Simulation summary

gaseous Rh(CH3O)2F4
functional: PBE0-D3(BJ)//ωB97X-D3(BJ)
remark: the doublet is spin-contaminated, so the true gap may be twice this
quartet-to-doublet spin-state energy difference, E_doublet − E_quartet: 7.9 kJ mol⁻¹

gaseous Ir(CH3O)2F4
functional: PW6B95-D3(BJ)//ωB97X-D3(BJ)
remark: the doublet is spin-contaminated, so the true gap may be twice this; strong spin-orbit coupling is left out
quartet-to-doublet spin-state energy difference, E_doublet − E_quartet: 23.6 kJ mol⁻¹